DFT results

[r2SCAN on HSE06 geometries] monoclinic HfO2 (space group P21/c), Sr on Hf's site next to a vacancy of O, charge -1, spin 1/2, on the O site with 3 Hf at a mean 2.08 Å, about C1 symmetry, nucleus: O with 3 Hf at 2.05 to 2.16 Å, 3.72 Å from the atom with the most spin (remark: in a test radical the isotropic part was over 25% off the all-electron value): isotropic ¹⁷O hyperfine coupling a = -11.6 MHz, axial ¹⁷O hyperfine coupling b (A∥ = a + 2b) = -1.92 MHz
[transition-state theory on rev-vdW-DF2//r2SCAN+rVV10] clean Si(111) 2×2 surface with Si adatoms, reaction GeH3SiH3(g) → GeH3* + SiH3* (dissociative adsorption; GeH3 goes to the Si adatom and SiH3 to the Si rest atom) at an adatom and the nearest rest atom (bare Si and bare Si), 1.54 nm² slab cell (remark: r2SCAN+rVV10 missed its lab check on barriers): log10 of the rate constant of crossing the barrier in s⁻¹ (from the adsorbed state, 800 °C) = 9.2, log10 of the rate constant of crossing the barrier in s⁻¹ (from the adsorbed state, 1000 °C) = 9.6
[rev-vdW-DF2//r2SCAN+rVV10] amorphous Si3N4 with 4.3 F and 4.3 NH per nm², etch step (*N)2SiF2 + Cl(g) → (*N)SiClF2 + *N• (Cl• breaking the Si-N back bond, from the Si side; once the site has reacted with 1 HF), at a site where one Si atom starts bonded to F at 1.58, F at 1.58, N at 1.73, N at 1.74 Å, 1.16 nm² cell (remark: r2SCAN+rVV10 missed its lab check on barriers; a barrierless path may exist; a higher saddle may lie on the way; a lower path may exist; any barrier to the etchant's arrival is left out; its edge-sharing tetrahedra may be unusually reactive; one patch of a glass that a learned potential made; one site of one small amorphous model; semilocal DFT tends to lower or remove radicals' barriers; the product is barely a minimum; the saddle covers only a later part of the step; the saddle covers only part of the step; the surface is metastable, as it has a lower form): reverse barrier = -0.01 eV
[hybrid DFT (HSE06)] wurtzite AlN (space group P63mc), N_{i}–Y_{Al}, charge 0, spin 1/2, about Cs symmetry, nucleus: N with 1 N at 1.34 Å, 2 Al at 1.79 to 1.91 Å and 1 Y at 2.29 Å, part of the defect and with the most spin, mean of 2 alike: net p spin on the atom (in its PAW sphere) = 0.260 electrons
[r2SCAN+rVV10] amorphous SiO2 with 4.1 OH per nm², reaction O-H* + O-Sn(iPr)(NMe2)2* → (O)2Sn(iPr)(NMe2)* + HNMe2 (later ligand exchange; following O-H* + Sn(iPr)(NMe2)3 → O-Sn(iPr)(NMe2)2* + HNMe2; the grafted Sn is bonded to one O of the surface), 1.45 nm² cell (remark: one patch of a glass that a learned potential made): H-N distance at the transition state (a bond that the reaction forms) = 1.06 Å, Sn-O distance at the transition state (a bond that the reaction forms) = 2.89 Å, O-H distance at the transition state (a bond that the reaction breaks) = 1.62 Å, Sn-N distance at the transition state (a bond that the reaction breaks) = 2.18 Å
[LAK on r2SCAN geometries] amorphous Ga-Zn oxide (Ga:Zn = 5:1), Zn atom (bonded to 4 O; 3.58 Å from the defect) at an O vacancy holding one H (charge +1; as H on metal; the missing O was bonded to 3 Ga; nearest metals Ga at 1.9 Å, Ga at 2.0 Å, Ga at 2.1 Å, Ga at 3.0 Å and Ga at 3.5 Å) (remark: such values missed their lab check; a learned potential made the glass): quadrupole coupling C_Q of ⁶⁷Zn = -26.9 MHz
[r2SCAN+rVV10] ZrO2 in space group Pca2₁ (No. 29), -2% biaxially strained (101) film, homogeneous polarization reversal, O ions traversing the metal planes, Pbcm path: volume per cation site (at the transition state) = 32.57 Å³, theoretical band gap (at the transition state) = 4.51 eV
[rev-vdW-DF2] bare GaN(10-10), ordered monolayer of the phosphonic acid C6H7O3P (R-PO(OH)2 → RPO3H* + H*, R = phenyl, H* on a surface anion), 4.06 molecules per nm², 2 per cell (remark: not checked against measurements; protons moved, so the layer isn't quite the equation's product): reaction energy per molecule (from the uncoated surface and the gas, negative if favourable) = -4.54 eV, reaction energy per area (from the uncoated surface and the gas, negative if favourable) = -18.4 eV/nm²
[HSE06 on r2SCAN+rVV10 geometries] zinc blende AlN with Ga on 12.5% of the cation sites and Lu on 12.5% of the cation sites, stress-free, one quasi-random Al36Ga6Lu6N48 cell (remark: not checked against measurements): energy relative to the wurtzite phase = 53.5 meV per formula unit
[DFT (r2SCAN)] diffusion of the pair of substitutional Al and a vacancy on Si sites along the (112)[1-10] symmetric tilt grain boundary in C11b WSi2 (remark: not checked against measurements): segregation energy from the same defect in bulk WSi2 (negative if bound) = -1.60 eV
[RPBE] N diffusion along the coincidence interface of Mo(001) with TiN(001), matched at 8:9 surface cells, rotated by 45°, TiN strained by -0.7% and -0.7% (remark: the same calculation in r2SCAN missed its lab check; an idealized interface): activation energy including any defect formation (along [010]) = 1.21 eV, activation energy including any defect formation (along [-100]) = 1.21 eV, activation energy in the easiest direction minus the bulk's = 0.52 eV, activation energy in the easiest direction minus the bulk's, plus the segregation energy = -1.28 eV
[r2SCAN+rVV10] wurtzite-type BeO with zinc substituted on 25% of the cation sites, relaxed lattice parameters and positions (zero stress), one Be36Zn12O48 SQS, no configurational averaging: mean Bader charge of Be = 1.76 e, mean Bader charge of Zn = 1.29 e, mean Bader charge of O = -1.64 e